We ran RPBE on the (100) surface of Dy2PdGe (space group P21/m) and found that its adsorption energy of atomic hydrogen at the GGA-RPBE level is -0.52 eV. When a neutral V_{Sn} center in Sn3AuRb (space group I4mm, tetragonal) (at the Sn-rich extreme) is calculated with DFT-r2SCAN, the defect formation energy is 0.7 eV. We ran DFT-r2SCAN on Y3AsS2 (space group P-3m1) and found that its bulk modulus is 92 GPa. We ran the study of doping limits (r2SCAN+rVV10, against HSE06's band edges) on ZnMg3S4 (space group Pmn21, orthorhombic) and found that its p-type pinning level E_pin − E_VBM is 0.32 eV, its n-type dopability limit below the conduction-band minimum (CBM) is 0.30 eV and its larger of the n-type and p-type doping limits is 0.32 eV. When the (01-11) surface of NiZnSb2 (space group P-3m1) (no spin) is calculated with DFT-r2SCAN, the specific surface energy is 0.6 J m-2. We ran DFT-r2SCAN on SnGaO2 (01-12) (space group R-3m, rhombohedral) and found that its workfunction is 4.1 eV. We ran r2SCAN+rVV10 on PrIrCl (space group R-3m) and found that its mean atomic volume is 26 Å³ per atom. When Cu2LiF5 (space group Cmcm, orthorhombic) is calculated with DFT-r2SCAN, the mean atomic volume is 12 Å³ per atom. When Mg2BaSi2O7 (space group Cmcm, orthorhombic) is calculated with DFT-HSE06, the calculated energy band gap is 6.1 eV. We ran r2SCAN+rVV10 on Y3LiTe4 (space group I4/mmm, tetragonal) and found that its heat of formation is -1.6 eV atom⁻¹. When Ga3CuAs2Te2 (space group C2, monoclinic) is calculated with HSE06 with spin-orbit coupling, the calculated energy band gap is 0.9 eV. When V4W5Mo2 (space group C2/m) is calculated with DFT-r2SCAN, the elastic shear modulus is 100 GPa and the elastic modulus (E) is 266 GPa.